According to rev-vdW-DF2, HfPtSe4 (C2/m, no. 12) (-0.5% (100) biaxial strain) has a calculated band gap of 0.0 eV.
According to DFT (PBE), Au2ZnGeS4 (I-42m, no. 121) (at the lattice parameters of Au2ZnSnS4) has a calculated band gap of 0.0 eV.
According to DFT (PBE), Ge2N2O (Cmc21) (+1% biaxial strain in the (001) plane) has a calculated band gap of 2.7 eV.
At the DFT (PBE) level, Zr2TiPtSi4 (Pm) (-1% biaxial strain in the (001) plane) shows a calculated band gap of 0.0 eV.